Simulation summary

tetragonal AlAu3Mn2 [P4mm, tetragonal], Pt incorporated on the Au sublattice (Pt_Au) (next to 4 Al, 1 Au and 5 Mn), 1 out of 12 by PET-OMat-S (machine-learned potential) => ΔE_sub -0.98 eV
pyrite-type PdN2 [Pa-3, cubic], Ta incorporated on the Pd sublattice (Ta_Pd), 1 out of 16 by r²SCAN (remark: doubtful) => ΔE_sub -0.54 eV
ZrFe3B2 [P6/mmm], N substituting for B, 1 in 12 by MACE-MPA-0 (machine-learned potential) => ΔE_sub 0.86 eV
monoclinic WCaO4 [C2/c, monoclinic], Hf incorporated on the Ca sublattice (Hf_Ca), 1 out of 4 by r²SCAN (remark: doubtful: the run may have ended in a false, metastable or unconverged electronic or spin state) => ΔE_sub 2.10 eV